DFT results

r2SCAN meta-GGA gives a neutral Ni vacancy in Ca2MgNi2 (space group P4/mbm) (30-atom cell) a largest displacement of a host atom of 0.160 Å.
r2SCAN meta-GGA predicts that a neutral strontium self-interstitial (Sr_i) in Ba2SrBr6 (space group P31m) (27-atom cell) has a largest displacement of a host atom of 2.192 Å.
r²SCAN+D3(BJ) predicts that a neutral hafnium-site vacancy (V_Hf) in HfTaS2Te2 (space group P3m1) (24-atom cell) has a largest displacement of a host atom of 0.258 Å.
DFT (PBEsol) gives a neutral O interstitial in La2Ni (space group C2/m) (30-atom cell) a largest displacement of a host atom of 0.201 Å.
r²SCAN+D3(BJ) gives neutral antisite chlorine on the selenium sublattice (Cl_Se) in C3Se2Cl4 (space group P21/m) (36-atom cell) a largest displacement of a host atom of 0.654 Å.
r2SCAN meta-GGA gives a neutral iridium self-interstitial (Ir_i) in Y4RuIr2 (space group R-3m) (28-atom cell) a largest displacement of a host atom of 0.027 Å.
r2SCAN meta-GGA predicts that a neutral Te interstitial in CdZn4Te5 (space group Cm) (30-atom cell) has a largest displacement of a host atom of 1.293 Å.
r2SCAN meta-GGA gives a neutral germanium self-interstitial (Ge_i) in ordered Sn0.5Ge0.25Si0.25 (space group Ama2) (32-atom cell) a largest displacement of a host atom of 2.112 Å.
r2SCAN meta-GGA gives a neutral sulfur-site vacancy (V_S) (6-fold site) in NaCdSbS3 (space group C2/c) (24-atom cell) a largest displacement of a host atom of 0.641 Å.
r²SCAN+rVV10 predicts that a neutral Mo-on-W antisite in W2MoReS8 (space group Imm2) (24-atom cell) (remark: doubtful: the cell may not be fully relaxed) has a largest displacement of a host atom of 0.013 Å.
r2SCAN meta-GGA predicts that neutral oxygen at an interstitial site (O_i) in Mo4AgCuAl10 (space group Pmmm) (32-atom cell) has a largest displacement of a host atom of 0.340 Å.
r2SCAN meta-GGA predicts that a neutral strontium self-interstitial (Sr_i) in SrMgPd2Ga (space group I-4m2) (25-atom cell) has a largest displacement of a host atom of 2.638 Å.